DFT results

r²SCAN run on InGaZnO4 with an amorphous structure, O atom (bonded to 1 In and 2 Ga; 3.35 Å from the defect) at interstitial H (charge -1; as a hydroxyl; nearest metals Zn at 2.3 Å, Ga at 2.3 Å, Ga at 2.5 Å, Ga at 2.6 Å and Zn at 2.9 Å) (remark: such values missed their lab check; a learned potential made the glass; it may ionize in a larger cell; metals trap two of the electrons, and in HSE06 such forms are almost never as stable as charge +1) finished: ¹⁷O C_Q = 6.15 MHz, EFG tensor asymmetry = 0.21